Computed values

Ti substituting for Sn in Cu2SnTe3 (Cm) (1 in 5) was studied in hybrid DFT (HSE06), where its net μ_spin per cell equals 0.008 μB and its largest local spin magnetic moment μ_spin equals 0.092 μB.